Calculated properties

Formula & Symmetry & Case & Method & Remark & Result \\
\hline
MgHf₄InC₂ & P-6m2 & Hg(In), on 1 of 4 sublattice sites & HSE06 & - & substitution energy 0.45 eV \\
SrSn₂Te₃(010) slab & Immm & 9.6-Å-thick slab & BEEF-vdW & - & calculated band gap Eg 0.78 eV \\
MnPdTe & R3m & - & r2SCAN & - & density of states N(E) averaged over approximately EF ± 0.4 eV 0.084 states/eV per atom; maximum atom-resolved spin moment 4.290 μ_B \\
BaCu2Al3 & Cmcm & Ni substituting for Cu, 1 in 8 & HSE06 & - & substitution energy -0.55 eV \\
CsNaTe(100) slab & P4/nmm & 10.5-Å-thick slab & HISS & - & ionization potential (IP) 4.21 eV \\
ordered ZrBr₂.₅Cl₀.₅ & Amm2 & Ti(Zr), on 1 of 8 sublattice sites & r2SCAN+D3(BJ) & - & substitution energy 0.42 eV \\
CuGa₅Te₈ & C2 & V(Te)× (site 3 of 4), 42-atom host supercell, chemical potentials taken from the elemental phases & LDA & doubtful: it includes the strain energy of another functional's geometry & formation energy 2.06 eV \\
LiWF6 & Fm-3m & Mg substituting for Li, 1 in 4 & r2SCAN & - & cell parameter a 7.821 Å; mean dopant-site bond length (CN = 6) 1.956 Å; relative change in volume per atom 1.440 % \\